Calculated properties

InAl2P2As (P3m1, trigonal) by PBE -> mean atomic volume 23 A^3/atom
WMoS4 (P-3m1, trigonal), (0001)-plane biaxial strain: +1% by SevenNet-0+D3(BJ) (machine-learned potential) -> mean atomic volume 17 A^3/atom
CdHgSTe (P3m1, trigonal) by PBEsol -> mean atomic volume 30 A^3/atom
ZrNb4C2N3 (R3m, rhombohedral), (0001)-plane biaxial strain: -0.8% by PBEsol -> mean atomic volume 11 A^3/atom